Simulation summary

aqueous conversion of [Ce(NH2OH)(H2O)7]³⁺ (dodecahedral, doublet, ligand bound by 1 O on N, protonated at amine N) to [Ce(NH2OH)(H2O)6]³⁺ (capped trigonal prismatic, doublet, ligand bound by 1 O on N, protonated at amine N), balanced by liquid water; ligand, in any protonation state: hydroxylamine; PBE0-D3(BJ)/SMD//B3LYP-D4 with no outer waters (remark: not checked against measurements); standard free energy change ΔG° at 25 °C: -0.3 kJ/mol
aqueous conversion of [Zr(H2PO4)(OH)(H2O)6]²⁺ (dodecahedral, singlet, ligand bound by 1 phosphoryl O, protonated at phosphoryl O ×2) to [Zr(HPO4)(H2O)6]²⁺ (dodecahedral, singlet, ligand bound by 2 phosphoryl O, protonated at phosphoryl O), balanced by liquid water; ligand, in any protonation state: phosphate; r2SCAN-D4/SMD//B3LYP-D4 with no outer waters (remark: not checked against measurements); standard free energy change ΔG° at 25 °C: -6.7 kJ/mol
the aqueous conversion of [ZrF4(H2O)4] (dodecahedral, singlet) to [ZrF4(H2O)2] (octahedral, singlet), balanced by liquid water; ωB97M-V/SMD//B3LYP-D4 with 12 explicit outer waters and a learned potential's vibrations (remark: not checked against measurements; unsure by about 10 kJ/mol); standard free energy change ΔG° at 25 °C: 21.0 kJ/mol
the aqueous conversion of [Sr(H2PO4)(H2O)7]⁺ (square antiprismatic, singlet, ligand bound by 1 phosphoryl O, protonated at phosphoryl O ×2) to [Sr(H2PO4)(H2O)6]⁺ (capped trigonal prismatic, singlet, ligand bound by 1 phosphoryl O, protonated at phosphoryl O ×2), balanced by liquid water; ligand, in any protonation state: phosphate; ωB97M-V/SMD//B3LYP-D4 with no outer waters (remark: not checked against measurements); standard free energy change ΔG° at 25 °C: 3.4 kJ/mol
aqueous conversion of [Zn(C5H8NO2)(H2O)4]⁺ (octahedral, singlet, ligand bound by 1 amine N and 1 carboxyl O) to [Zn(C5H8NO2)(H2O)2]⁺ (tetrahedral, singlet, ligand bound by 1 amine N and 1 carboxyl O), balanced by liquid water; ligand, in any protonation state: L-prolinate; r2SCAN-D4/SMD//B3LYP-D4 with no outer waters (remark: not checked against measurements); standard free energy change ΔG° at 25 °C: 23.1 kJ/mol
aqueous conversion of [Ti(C2H7O7P2)(OH)(H2O)3]²⁺ (octahedral, singlet, ligand bound by 2 phosphoryl O, protonated at alcohol O and phosphoryl O ×3) to [Ti(C2H6O7P2)(H2O)5]²⁺ (pentagonal bipyramidal, singlet, ligand bound by 2 phosphoryl O, protonated at alcohol O and phosphoryl O ×2), balanced by liquid water; ligand, in any protonation state: 1-hydroxyethane-1,1-diphosphonate; r2SCAN-D4/SMD//B3LYP-D4 with no outer waters (remark: not checked against measurements); standard free energy change ΔG° at 25 °C: 37.4 kJ/mol
aqueous conversion of [Cu(NH3)4(H2O)2]²⁺ (octahedral, doublet) to [Cu(NH3)4(H2O)]²⁺ (square pyramidal, doublet), atom balance closed with H2O(liq); ωB97M-V/SMD//B3LYP-D4 with no outer waters (remark: not checked against measurements); standard free energy change ΔG° at 25 °C: -6.2 kJ/mol
transformation of the singlet [GeCl5(H2O)]⁻ octahedron into the singlet [GeCl5]⁻ trigonal bipyramid with water as solvent, atom balance closed with H2O(liq); ωB97M-V/SMD//B3LYP-D4 with no outer waters (remark: not checked against measurements); standard free energy change ΔG° at 25 °C: -11.8 kJ/mol
the aqueous conversion of [Ba(HPO4)(H2O)8] (capped square antiprismatic, singlet, ligand bound by 1 phosphoryl O, protonated at phosphoryl O) to [Ba(HPO4)(H2O)6] (dodecahedral, singlet, ligand bound by 1 phosphoryl O and 1 phosphoryl OH, protonated at coordinated phosphoryl O), balanced by liquid water; ligand, in any protonation state: phosphate; r2SCAN-D4/SMD//B3LYP-D4 with no outer waters (remark: not checked against measurements); standard free energy change ΔG° at 25 °C: 10.4 kJ/mol
the aqueous conversion of [Si(C2H3O2)(OH)4]⁻ (trigonal bipyramidal, singlet, ligand bound by 1 carboxyl O) to [SiO(C2H3O2)(OH)2]⁻ (tetrahedral, singlet, ligand bound by 1 carboxyl O), balanced by liquid water; ligand, in any protonation state: acetate; LC-ωPBE-D3(BJ)/SMD//B3LYP-D4 with no outer waters (remark: not checked against measurements); standard free energy change ΔG° at 25 °C: 12.1 kJ/mol
aqueous conversion of [In(C3H2O4)2(H2O)2]⁻ (octahedral, singlet, ligand bound by 4 carboxyl O) to [In(C3H2O4)(C3H3O4)(OH)(H2O)2]⁻ (octahedral, singlet, ligand bound by 3 carboxyl O, protonated at carboxyl O), balanced by liquid water; ligand, in any protonation state: malonate; LC-ωPBE-D3(BJ)/SMD//B3LYP-D4 with no outer waters (remark: not checked against measurements; a structure keeps a stray imaginary mode); standard free energy change ΔG° at 25 °C: 33.3 kJ/mol
aqueous conversion of [In(C2H3O3)(H2O)4]²⁺ (octahedral, singlet, ligand bound by 1 alcohol OH and 1 carboxyl O, protonated at coordinated alcohol O) to [In(C2H3O3)(H2O)6]²⁺ (dodecahedral, singlet, ligand bound by 1 alcohol OH and 1 carboxyl O, protonated at coordinated alcohol O), balanced by liquid water; ligand, in any protonation state: glycolate; PBE0-D3(BJ)/SMD//B3LYP-D4 with no outer waters (remark: not checked against measurements); standard free energy change ΔG° at 25 °C: 32.5 kJ/mol
aqueous conversion of [Y(OH)4(H2O)2]⁻ (distorted octahedral, singlet) to [Y(OH)4(H2O)]⁻ (trigonal bipyramidal, singlet), atom balance closed with H2O(liq); r2SCAN-D4/SMD//B3LYP-D4 with no outer waters (remark: not checked against measurements); standard free energy change ΔG° at 25 °C: -5.6 kJ/mol
aqueous conversion of [In(C2H6O2)(H2O)5]³⁺ (octahedral, singlet, ligand bound by 1 alcohol OH, protonated at alcohol O and coordinated alcohol O) to [In(C2H6O2)(H2O)6]³⁺ (capped trigonal prismatic, singlet, ligand bound by 1 alcohol OH, protonated at alcohol O and coordinated alcohol O), balanced by liquid water; ligand, in any protonation state: ethylene glycol; r2SCAN-D4/SMD//B3LYP-D4 with no outer waters (remark: not checked against measurements); standard free energy change ΔG° at 25 °C: 7.4 kJ/mol
aqueous conversion of [Cu(NH3)(OH)(H2O)3]⁺ (square pyramidal, doublet) to [Cu(NH3)(OH)(H2O)4]⁺ (octahedral, doublet), atom balance closed with H2O(liq); ωB97M-V/SMD//B3LYP-D4 with no outer waters (remark: not checked against measurements); standard free energy change ΔG° at 25 °C: 6.3 kJ/mol
the aqueous conversion of [Au(C2O4)(H2O)]⁻ (linear, singlet, ligand bound by 1 carboxyl O) to [Au(C2HO4)(OH)]⁻ (linear, singlet, ligand bound by 1 carboxyl O, protonated at carboxyl O), balanced by liquid water; ligand, in any protonation state: oxalate; PBE0-D3(BJ)/SMD//B3LYP-D4 with no outer waters (remark: not checked against measurements); standard free energy change ΔG° at 25 °C: 1.3 kJ/mol
aqueous conversion of [Ni(C6H4O2)(OH)(H2O)3]⁻ (octahedral, triplet, ligand bound by 2 phenolic O) to [Ni(C6H4O2)(OH)(H2O)2]⁻ (square pyramidal, triplet, ligand bound by 2 phenolic O), balanced by liquid water; ligand, in any protonation state: catecholate; LC-ωPBE-D3(BJ)/SMD//B3LYP-D4 with no outer waters (remark: not checked against measurements); standard free energy change ΔG° at 25 °C: -2.2 kJ/mol
aqueous conversion of [MnCl(OH)(H2O)4] (octahedral, sextet) to [MnCl(OH)(H2O)2] (tetrahedral, sextet), atom balance closed with H2O(liq); ωB97M-V/SMD//B3LYP-D4 with no outer waters (remark: not checked against measurements; a structure keeps a stray imaginary mode); standard free energy change ΔG° at 25 °C: -14.2 kJ/mol
aqueous conversion of [Sb(H2PO4)(OH)2(H2O)2] (roughly square pyramidal, singlet, ligand bound by 1 phosphoryl O, protonated at phosphoryl O ×2) to [Sb(H2PO4)(OH)2] (trigonal pyramidal, singlet, ligand bound by 1 phosphoryl O, protonated at phosphoryl O ×2), balanced by liquid water; ligand, in any protonation state: phosphate; ωB97M-V/SMD//B3LYP-D4 with no outer waters (remark: not checked against measurements); standard free energy change ΔG° at 25 °C: -6.4 kJ/mol
aqueous conversion of [In(C2O4)(OH)(H2O)3] (octahedral, singlet, ligand bound by 2 carboxyl O) to [In(C2O4)(OH)(H2O)4] (pentagonal bipyramidal, singlet, ligand bound by 2 carboxyl O), balanced by liquid water; ligand, in any protonation state: oxalate; LC-ωPBE-D3(BJ)/SMD//B3LYP-D4 with no outer waters (remark: not checked against measurements); standard free energy change ΔG° at 25 °C: 22.5 kJ/mol
aqueous conversion of [Ru(C2H4N4)(H2O)5]³⁺ (octahedral, doublet, ligand bound by 1 ring N, protonated at ring N) to [Ru(C2H5N4)(OH)(H2O)4]³⁺ (octahedral, doublet, ligand bound by 1 ring N, protonated at ring N ×2), balanced by liquid water; ligand, in any protonation state: 3-amino-1,2,4-triazole; ωB97M-V/SMD//B3LYP-D4 with no outer waters (remark: not checked against measurements); standard free energy change ΔG° at 25 °C: 4.7 kJ/mol
aqueous conversion of [Cu(HSO4)(H2O)3] (distorted seesaw, singlet, ligand bound by 1 sulfuryl O, protonated at sulfuryl O) to [Cu(HSO4)(H2O)] (linear, singlet, ligand bound by 1 sulfuryl O, protonated at sulfuryl O), balanced by liquid water; ligand, in any protonation state: sulfate; LC-ωPBE-D3(BJ)/SMD//B3LYP-D4 with no outer waters (remark: not checked against measurements); standard free energy change ΔG° at 25 °C: -1.8 kJ/mol
aqueous conversion of [Zn(CHN4)(H2O)5]⁺ (octahedral, singlet, ligand bound by 1 ring N) to [Zn(CHN4)(H2O)4]⁺ (trigonal bipyramidal, singlet, ligand bound by 1 ring N), balanced by liquid water; ligand, in any protonation state: tetrazolate; PBE0-D3(BJ)/SMD//B3LYP-D4 with no outer waters (remark: not checked against measurements); standard free energy change ΔG° at 25 °C: -0.5 kJ/mol
the aqueous conversion of [Ti(C2H4NO2)2(OH)2] (distorted octahedral, singlet, ligand bound by 2 amine N and 2 carboxyl O) to [TiO(C2H4NO2)2] (square pyramidal, singlet, ligand bound by 2 amine N and 2 carboxyl O), balanced by liquid water; ligand, in any protonation state: glycinate; LC-ωPBE-D3(BJ)/SMD//B3LYP-D4 with no outer waters (remark: not checked against measurements); standard free energy change ΔG° at 25 °C: 16.6 kJ/mol
aqueous conversion of [Ni(C2H4N4)(OH)(H2O)4]⁺ (octahedral, triplet, ligand bound by 1 ring N, protonated at ring N) to [Ni(C2H3N4)(H2O)5]⁺ (octahedral, triplet, ligand bound by 1 ring N), balanced by liquid water; ligand, in any protonation state: 3-amino-1,2,4-triazole; ωB97M-V/SMD//B3LYP-D4 with 12 explicit outer waters and a learned potential's vibrations (remark: not checked against measurements; unsure by about 10 kJ/mol); standard free energy change ΔG° at 25 °C: 11.0 kJ/mol
aqueous conversion of [Zr(HPO4)(OH)3(H2O)2]⁻ (distorted octahedral, singlet, ligand bound by 1 phosphoryl O, protonated at phosphoryl O) to [Zr(HPO4)(OH)3(H2O)]⁻ (octahedral, singlet, ligand bound by 2 phosphoryl O, protonated at phosphoryl O), balanced by liquid water; ligand, in any protonation state: phosphate; PBE0-D3(BJ)/SMD//B3LYP-D4 with no outer waters (remark: not checked against measurements); standard free energy change ΔG° at 25 °C: 1.9 kJ/mol
aqueous conversion of [Y(NH2OH)(H2O)7]³⁺ (square antiprismatic, singlet, ligand bound by 1 O on N, protonated at amine N) to [Y(NH2OH)(H2O)6]³⁺ (capped octahedral, singlet, ligand bound by 1 O on N, protonated at amine N), balanced by liquid water; ligand, in any protonation state: hydroxylamine; PBE0-D3(BJ)/SMD//B3LYP-D4 with no outer waters (remark: not checked against measurements); standard free energy change ΔG° at 25 °C: 1.8 kJ/mol
the aqueous conversion of [Zn(C4H2O4)(H2O)5] (octahedral, singlet, ligand bound by 1 carboxyl O) to [Zn(C4H2O4)(H2O)4] (trigonal bipyramidal, singlet, ligand bound by 1 carboxyl O), balanced by liquid water; ligand, in any protonation state: maleate; PBE0-D3(BJ)/SMD//B3LYP-D4 with no outer waters (remark: not checked against measurements); standard free energy change ΔG° at 25 °C: 7.2 kJ/mol
aqueous conversion of [SnCl2(OH)]⁻ (trigonal pyramidal, singlet) to [SnCl2(OH)(H2O)]⁻ (seesaw, singlet), atom balance closed with H2O(liq); r2SCAN-D4/SMD//B3LYP-D4 with no outer waters (remark: not checked against measurements); standard free energy change ΔG° at 25 °C: 32.3 kJ/mol
the aqueous conversion of [Fe(C2H4O7P2)(H2O)4]²⁻ (octahedral, quintet, ligand bound by 2 phosphoryl O, protonated at alcohol O) to [Fe(C2H5O7P2)(OH)(H2O)2]²⁻ (trigonal bipyramidal, quintet, ligand bound by 2 phosphoryl O, protonated at alcohol O and phosphoryl O), balanced by liquid water; ligand, in any protonation state: 1-hydroxyethane-1,1-diphosphonate; r2SCAN-D4/SMD//B3LYP-D4 with no outer waters (remark: not checked against measurements); standard free energy change ΔG° at 25 °C: 5.9 kJ/mol
aqueous conversion of [Zn(C6H5O3)(H2O)4]⁺ (octahedral, singlet, ligand bound by 1 carbonyl O and 1 phenolic O) to [Zn(C6H5O3)(H2O)3]⁺ (trigonal bipyramidal, singlet, ligand bound by 1 carbonyl O and 1 phenolic O), balanced by liquid water; ligand, in any protonation state: maltolate; r2SCAN-D4/SMD//B3LYP-D4 with no outer waters (remark: not checked against measurements); standard free energy change ΔG° at 25 °C: 4.9 kJ/mol
aqueous conversion of [PbF(H2O)3]⁺ (distorted seesaw, singlet) to [PbF(H2O)5]⁺ (pentagonal pyramidal, singlet), atom balance closed with H2O(liq); ωB97M-V/SMD//B3LYP-D4 with no outer waters (remark: not checked against measurements); standard free energy change ΔG° at 25 °C: 17.8 kJ/mol